DFT results

Within PBE+D3(BJ), Ga2TeSe [P63mc] is found to have a lattice constant a of 3.935 Å and a lattice constant c of 16.37 Å.
Within GGA-PBE, a (010) slab of ZnSiS3 [Cc] (5.6 Å film) (remark: doubtful: it includes the strain energy of another functional's geometry) is found to have a surface energy of 0.4 J/m2.